Calculations on the (01-12) facet of Mo2Rb3N5 in R-3c with r²SCAN yield a surface energy of 0.73 J/m2.